Calculated properties

According to transition-state theory on optB88-vdW//r2SCAN+rVV10, the reaction Ru(C5H5)* + H2 → RuH(C5H5)* + H* (with that H on an atom that held the fragment) on amorphous SiO2 with 4.1 OH per nm², carrying the product of O-H* + RuCp2 → O-Ru(C5H5)* + CpH (1.45 nm² cell, gas at 10 Pa) (remark: not checked against measurements; one patch of a glass that a learned potential made; the precursor's own reaction is doubtful; the product can fall back, so it assumes a further step that takes 1 s; the slab has a lower form) has a log10 of the net turnover frequency in s⁻¹ at 150 °C, neglecting competing reactions of -17.8, a log10 of the net turnover frequency in s⁻¹ at 250 °C, neglecting competing reactions of -16.5, a log10 of the net turnover frequency in s⁻¹ at 350 °C, neglecting competing reactions of -15.5 and a log10 of the net turnover frequency in s⁻¹ at 450 °C, neglecting competing reactions of -14.9.